Simulation summary

formula, space group, system, functional, remark, result, measured
TiN2O6F2, P-3, -, rVV10, -, volume 11.2 A^3/atom, -
chalcopyrite magnesium silicon arsenide, -, external pressure of 2 GPa, r²SCAN+D3(BJ)-ATM, -, lowest zone-center optical phonon frequency (negative if imaginary) 80.50 1/cm; mean electronic dielectric constant ε_∞ 8.577; directionally averaged long-wavelength refractive index 2.929, -
HgAgCuGeS4, I-4, -, PBEsol, -, formation energy -0.29 eV atom⁻¹, -
OsRe7, P-6m2, -, WC, doubtful: it includes the strain energy of another functional's geometry, formation energy -0.03 eV atom⁻¹, -
Ag2AuMg4, R-3m, -, PBEsol, -, volume 19.3 A^3/atom, -
RhV, Pmma, -, PBEsol, doubtful, lowest zone-center optical phonon frequency (negative if imaginary) 75.80 1/cm, -
Hf2GeSiO8, C2/m, -, B3PW91, -, theoretical band-gap energy 3.57 eV, -
rutile hafnium oxide, -, "under biaxial strain of +2% in the (001) plane, other dimensions fixed", TM, -, elastic strain energy 13.53 meV per atom; average in-plane stress (σ_xx + σ_yy)/2 (tensile > 0) 8.712 GPa, -
SnSTe, P63mc, -1% uniaxial strain parallel to [1-100], PBEsol+D3(BJ), -, density of states within about 0.2 eV of the Fermi energy 0.309 states/eV per atom, -
CuAlCl4, I-4, -, HSE06, -, lowest zone-center optical phonon frequency (negative if imaginary) 47.86 1/cm, -
NaCoF6, R-3, -, r2SCAN, -, total magnetic moment per atom 0.25 μB per atom, -
Lu4Sr3O9, R3, -, PBEsol, -, ε_s 17.0, -
BeLi2Si, F-43m, -, PBEsol, -, elastic constant C44 79.43 GPa; ν_VRH 0.126; aggregate compressional wave velocity V_P 9.201 km s⁻¹; v_t (polycrystal) 6.021 km s⁻¹; elastic Debye temperature θ_D 868.6 K, -
BaSrPt2As2, P-3m1, -, PBEsol, -, formation energy -0.99 eV atom⁻¹, -
CdMgS2, P4/mmm, -, rev-vdW-DF2, without LO-TO splitting, highest-frequency Γ mode without LO–TO splitting 273 1/cm, -
Hg3ZnTe4, Amm2, at 1 GPa, PBEsol, -, volume 32.1 A^3/atom, -
Zn2PtSc3, P-3m1, -, r²SCAN+D3(BJ)-ATM, -, volume 17.8 A^3/atom, -
MoTiN, P4/nmm, -, PBEsol+DMFT, -, largest local d moment surviving at long times in the paramagnet 0.095 Bohr magnetons; largest unscreened (instantaneous) d-shell local moment 1.731 Bohr magnetons; quasiparticle mass enhancement 1.130, -
KHO, P21, -, PBEsol, -, mass density 2.355 g cm⁻³; average nearest-neighbour interatomic distance 1.548 angstrom; average distance between K and its 11 nearest neighbours 2.806 angstrom, KHO (P21/m): density = 2.06 g/cm³ (298 K)
Fe4V3NbSb4, P-43m, -, r2SCAN, -, volume 16.3 A^3/atom, -
Ag3Y2, I4/mmm, -, PBEsol, -, volume 21.6 A^3/atom, -
chalcopyrite copper indium sulfide, -, -, r2SCAN, -, a 5.521 angstrom; lattice parameter c 11.13 angstrom; mass density 4.746 g cm⁻³; average nearest-neighbour interatomic distance 2.356 angstrom; shortest In–X distance (X in the first shell) 2.491 angstrom; maximum first-shell In–neighbour separation r_max 2.491 angstrom, "a = 5.523, c = 11.12 Å, density = 4.75 g/cm³ (chalcopyrite)"
SnGe3SSe3, R3m, -, r2SCAN, doubtful: it relaxed to a cell whose proportions differ from the given one's by over 8%, hole effective mass m_h* harmonically averaged over directions 0.387 m₀, -
PtSr2Se, P4/mmm, -, PBEsol, doubtful, mean electronic dielectric constant ε_∞ 8.603; directionally averaged long-wavelength refractive index 2.933, -